bilayer CdI₂ at 0° twist with the stacking sequence AbC AbC, stacking notation starts at the bottom, capitals mark anions
functional: rev-vdW-DF2
remark: not checked against measurements
interlayer shear mode (SM) frequency for rigid layers: 12.0 cm⁻¹
out-of-plane rigid-layer mode frequency: 22.2 cm⁻¹

parallel bilayer of Bi2SeTe2 in AbCaB AbCaB stacking, stacking notation starts at the bottom, capitals mark anions
functional: optB86b-vdW
remark: not checked against measurements
interlayer shear mode (SM) frequency for rigid layers: 8.9 cm⁻¹
out-of-plane rigid-layer mode frequency: 18.4 cm⁻¹

In₂SSe (GaSe structure) bilayer, AbbA BaaB, layers ordered S-In-In-Se then Se-In-In-S going up, stacking notation starts at the bottom, capitals mark anions
functional: rev-vdW-DF2
remark: not checked against measurements
interlayer shear mode (SM) frequency for rigid layers: 12.2 cm⁻¹
out-of-plane rigid-layer mode frequency: 25.3 cm⁻¹